With r2SCAN, we obtain for Mg15ZnO16 (space group P4/mmm) a m_e* of 0.38 mₑ. With r2SCAN, we obtain for Y4RhGa12 (space group Im-3m) a Drude plasma frequency of 3.99 eV, a v_F,rms of 6.81 ×10⁵ m/s and a bulk resistivity × electron mean free path of 22.4 ×10⁻¹⁶ Ω m².